ZrSe2 [P-3m1]
functional: vdW-DF-cx
magnetic moment per atom: 0.00 μB/atom